Computed values

## MgSb2O4 (space group P42/mbc), Te(Sb) center, in the growth limit that most favours this defect
r²SCAN with HSE06 band edges results
formation energy for EF in the middle of the band gap: 1.11 eV